non-crystalline SiO$_2$ with 4.1 surface OH groups per square nanometer, Mo(CO)6 adsorbed on a full inhibitor layer of butyltrihydroxysilane (bound by Si(nBu)(OH)3 + H* → SiC4H11O2* + H2O; 2.8 per nm²), 1.45 nm² slab cell, gas phase at 10 Pa by transition-state theory on r²SCAN+rVV10 (remark: not checked against measurements; one patch of a glass that a learned potential made; the slab has a lower form; with estimated vibrations) → log10 of the equilibrium fractional coverage by the intact molecule, ignoring reactions (250 °C) -6.9